First-principles data

At the r²SCAN level, Na$_{3}$AuO$_{2}$ (#136) shows a Na-projected mean phonon frequency of 193 cm⁻¹, an Au-projected mean phonon frequency of 90 cm⁻¹ and an O-projected mean phonon frequency of 385 cm⁻¹. At the r²SCAN level, AgPtAsO$_{6}$ (#163) shows an Ag-projected mean phonon frequency of 141 cm⁻¹, a Pt-projected mean phonon frequency of 196 cm⁻¹, an As-projected mean phonon frequency of 273 cm⁻¹ and an O-projected mean phonon frequency of 467 cm⁻¹.